Calculated properties

formula, system, method, remark, result
SiH2F2* → SiH2F* + F* on Ru(0001), -, harmonic transition-state theory on r2SCAN+rVV10//rev-vdW-DF2, "the same calculation in rev-vdW-DF2 missed its lab check on barriers; the path may rise further; it probably has a faster way to split; only an estimate, as no saddle converged; a reactant or product has no intact minimum", "log10 of the backward rate constant in s⁻¹ (300 °C, per site at unit coverages) -2.3"
reaction Al(iPr-amd)(CH3)2* → Al(iPr-amd)(CH3)* + CH3* on Al-terminated θ-CuAl2(001), "iPr-amd: N,N'-diisopropylacetamidinate", harmonic transition-state theory on RPBE//rev-vdW-DF2, "the barrier may be too low, as DFT didn't follow the whole path", "log10 of the backward rate constant in s⁻¹ (300 °C, per site at unit coverages) 7.8; log10 of the reaction probability per collision from the gas (300 °C) -20.7"
the reaction MoO2* → MoO* + O* on Mo(110) precovered with 10.7 O per nm², 1.12 nm² cell, harmonic transition-state theory on rev-vdW-DF2, "this method missed its lab check on clean surfaces' barriers; the layer rearranges into a higher form than its reference, and a lower one may exist; an adsorbed state may be short-lived; the layer has a lower arrangement that the search missed; the barrier may be too high, as the path starts above the reactants' lowest state; the saddle has no imaginary mode on a rigid slab; the barrier may be too low, as DFT didn't follow the whole path", "log10 of the backward rate constant in s⁻¹ (300 °C, per site at unit coverages) -0.7"
formation of cyclo[CH(SiCl2)CHCHCHCH]* and Cl* from cyclo[CH(SiCl3)CHCHCHCH]* on the Si termination of tetragonal MoSi2(112), -, harmonic transition-state theory on rev-vdW-DF2, this method missed its lab check on barriers; the surface itself rearranges, "log10 of the backward rate constant in s⁻¹ (300 °C, per site at unit coverages) -8.1"
reaction cyclo[CH(SiH3)CHCHCHCH]* → cyclo[CH(SiH2)CHCHCHCH]* + H* on Si/Ti-terminated C54-TiSi2(131) (axes a < b < c), -, harmonic transition-state theory on rev-vdW-DF2, this method missed its lab check on barriers; an adsorbate has partly split, "log10 of the backward rate constant in s⁻¹ (300 °C, per site at unit coverages) 11.9"
"H abstraction from adsorbed BHOC(CH3)(CHC(CH3)(O)), giving BOC(CH3)(CHC(CH3)(O))* + H*, on Rh(211)", -, harmonic transition-state theory on optB88-vdW//rev-vdW-DF2, the same calculation in rev-vdW-DF2 missed its lab check on barriers, "log10 of the backward rate constant in s⁻¹ (300 °C, per site at unit coverages) 6.4"
Si2H6* → SiH3SiH2* + H* on Si-precovered Ni/Si-terminated NiSi(111) (2.6 Si/nm²), simulation cell of 1.16 nm² in the surface plane, harmonic transition-state theory on RPBE//rev-vdW-DF2, -, "log10 of the backward rate constant in s⁻¹ (300 °C, per site at unit coverages) 1.3; log10 of the reaction probability per collision from the gas (300 °C) -10.0"
*AlFI → *AlI + *F on Al3Ta(110) (Al-terminated), -, harmonic transition-state theory on rev-vdW-DF2, this method missed its lab check on barriers; the surface itself rearranges, "log10 of the backward rate constant in s⁻¹ (300 °C, per site at unit coverages) 12.1"
"H abstraction from adsorbed AlH2(N(CH3)3), giving AlH(N(CH3)3)* + H*, on Ir(111)", -, harmonic transition-state theory on optB88-vdW//rev-vdW-DF2, the same calculation in rev-vdW-DF2 missed its lab check on barriers; a bond is so stretched that an adsorbate may be little more than its pieces, "log10 of the backward rate constant in s⁻¹ (300 °C, per site at unit coverages) 11.8"
CH2NH* → CH2* + NH* on Si-terminated PtSi(011) (b < a < c), -, harmonic transition-state theory on optB88-vdW//rev-vdW-DF2, the same calculation in rev-vdW-DF2 missed its lab check on barriers; the surface itself rearranges, "log10 of the backward rate constant in s⁻¹ (300 °C, per site at unit coverages) 6.1"
*SiHBr → *SiH + *Br on TaSi2(10-12) (Si-terminated), -, harmonic transition-state theory on r2SCAN+rVV10//rev-vdW-DF2, the same calculation in rev-vdW-DF2 missed its lab check on barriers, "log10 of the backward rate constant in s⁻¹ (300 °C, per site at unit coverages) 3.3"
Mo(HBr)(NH)* → Mo(NH)* + HBr* on the Mo/N-terminated β-Mo2N(001) surface, -, harmonic transition-state theory on optB88-vdW//rev-vdW-DF2, the same calculation in rev-vdW-DF2 missed its lab check on barriers; the program warned about an electronic state, "log10 of the backward rate constant in s⁻¹ (300 °C, per site at unit coverages) 11.0"